Computed values

Formula	Space group	System	Theory	Remark	Result
m-hafnium dioxide	-	N interstitial next to Ti replacing Hf, spin magnetic moments of 1 and 0 μB in charge states 0 and -1, respectively	DD-r2SCAN	one charge is never the lowest (negative U); such values missed their lab check	relaxation energy (charge 0, from the geometry of charge -1) 1.53 eV; Huang Rhys factor (charge 0, from the geometry of charge -1) 45; effective phonon energy (charge 0, along the 0/-1 configuration coordinate) 30 meV; relaxation energy (charge -1, from the geometry of charge 0) 1.60 eV; Huang Rhys factor (charge -1, from the geometry of charge 0) 41; effective phonon energy (charge -1, along the 0/-1 configuration coordinate) 35 meV
wurtzite gallium(III) nitride	P6₃mc, No. 186	Ga vacancy next to Be replacing Ga, spin magnetic moments of 2 and 1 μB in charge states +2 and +1, respectively	DD-r2SCAN	the same atoms are lower as another defect; such values missed their lab check	relaxation energy (charge +2, from the geometry of charge +1) 0.71 eV; Huang Rhys factor (charge +2, from the geometry of charge +1) 18; effective phonon energy (charge +2, along the +2/+1 configuration coordinate) 35 meV; relaxation energy (charge +1, from the geometry of charge +2) 0.72 eV; Huang Rhys factor (charge +1, from the geometry of charge +2) 18; effective phonon energy (charge +1, along the +2/+1 configuration coordinate) 36 meV
ZrSiO4	I41/amd	N on O's site, net spin 1 μB at charge +2 and 0 μB at charge +1, in a metastable form at charge +1	HSE06	one charge is never the lowest (negative U); the same atoms are lower as another defect; such values missed their lab check	relaxation energy (charge +2, from the geometry of charge +1) 1.23 eV; Huang Rhys factor (charge +2, from the geometry of charge +1) 22; effective phonon energy (charge +2, along the +2/+1 configuration coordinate) 49 meV; relaxation energy (charge +1, from the geometry of charge +2) 1.29 eV; Huang Rhys factor (charge +1, from the geometry of charge +2) 23; effective phonon energy (charge +1, along the +2/+1 configuration coordinate) 51 meV
magnesia	Fm-3m, No. 225	B replacing Mg, spin magnetic moments of 0 and 1 μB in charge states +1 and 0, respectively	HSE06	from an extrapolated curve; such values missed their lab check	relaxation energy (charge 0, from the geometry of charge +1) 1.83 eV; Huang Rhys factor (charge 0, from the geometry of charge +1) 23